Computed values

Formula & Theory & Bulk elastic modulus [GPa] \\
\hline
L10 AgPd & r2SCAN & 140 \\